Simulation summary

We ran optPBE-vdW on Ga₄Al₄Sb₅As₃ (space group P3m1) ((112̄0) biaxial strain, ε = -0.75%) and found that its E_strained − E_unstrained is 1.067 meV per atom and its average in-plane normal stress (+ tensile, − compressive) is -0.804 GPa. When Al₆N₂P₃As (space group P3m1) ((0001) biaxial strain, ε = -1%) is calculated with r²SCAN, the E_strained − E_unstrained is 2.371 meV per atom and the average in-plane normal stress (+ tensile, − compressive) is -2.164 GPa. When In₆AlSb₇ (space group R3m) (+1% [0001] uniaxial strain) is calculated with r²SCAN, the E_strained − E_unstrained is 0.787 meV per atom and the uniaxial stress (+ tensile, − compressive) is 0.751 GPa. When PbTe (space group P6₃/mmc) (-1% [0001] uniaxial strain) is calculated with GFN1-xTB (tight binding), the E_strained − E_unstrained is 0.555 meV per atom and the uniaxial stress (+ tensile, − compressive) is -0.577 GPa. We ran optPBE-vdW on HfZrSe₁₀ (space group Amm2) ((001) biaxial strain, ε = -2.4%) and found that its E_strained − E_unstrained is 11.92 meV per atom and its average in-plane normal stress (+ tensile, − compressive) is -2.981 GPa. When W₃Pb (space group Pm3̄n) ((111) biaxial strain, ε = +1%) is calculated with EAM (force field), the E_strained − E_unstrained is 4.346 meV per atom and the average in-plane normal stress (+ tensile, − compressive) is 3.584 GPa. When Cr8Al (space group I4/mmm) (+1% uniaxial strain along [001], other dimensions held) is calculated with r²SCAN (remark: doubtful), the E_strained − E_unstrained is 1.822 meV per atom. We ran vdW-DF on Cs3NbO4 (space group Imm2) (+0.75% biaxial strain in the (001) plane) and found that its E_strained − E_unstrained is 0.413 meV per atom and its average in-plane normal stress (+ tensile, − compressive) is 0.307 GPa.